Ca<sub>6</sub>In<sub>2</sub>O (Fm-3m, cubic), N atom occupying an O lattice site (N<sub>O</sub>), 1-in-4 replacement
functional: r²SCAN
substitutional energy: 3.31 eV

Ti2TaSn (P42/mmc), Zr substituting for Ti, 1 in 16
functional: PET-OMat-S (machine-learned potential)
substitutional energy: 0.07 eV

6H-SiC, Li atom occupying a Si lattice site (Li<sub>Si</sub>) (site 1 of 3), 1-in-24 replacement
functional: r²SCAN
substitutional energy: 5.28 eV

Nb<sub>5</sub>Ir<sub>4</sub>Zn (P4/mmm, tetragonal), Ta atom occupying a Nb lattice site (Ta<sub>Nb</sub>) (site 2 of 3), 1-in-20 replacement
functional: r2SCAN+SOC
remark: doubtful: it includes the strain energy of another functional's geometry
substitutional energy: -0.10 eV